| Compound | Symmetry | System | Functional | Remark | Result |
|---|---|---|---|---|---|
| carbon | No. 227 | substitutional vanadium, charge -1, spin 1, about Td symmetry, nucleus: C with 4 C at 1.53 to 1.55 Å, 4.38 Å from the atom with the most spin, mean of 12 alike | DD-PBE0 on HSE06 geometries | - | isotropic ¹³C hyperfine coupling constant 0.80 MHz; ¹³C anisotropic hyperfine parameter b (A∥ = a + 2b) 0.22 MHz; integrated spin magnetization in the atom's Voronoi volume 0.000 electrons |
| 4H-SiC | P63mc | Ti on Si's site next to interstitial H, 4H polytype, charge 0, spin 1/2, on the quasi-cubic site of Si, about Cs symmetry, nucleus: C with 3 Si at 1.83 to 1.85 Å and 1 Ti at 1.98 Å, 1.98 Å from the atom with the most spin, mean of 2 alike | r2SCAN on HSE06 geometries | this charge is never the stable one; in a test radical the isotropic part was over 25% off the all-electron value | isotropic ¹³C hyperfine coupling constant -8.53 MHz; ¹³C anisotropic hyperfine parameter b (A∥ = a + 2b) -0.57 MHz |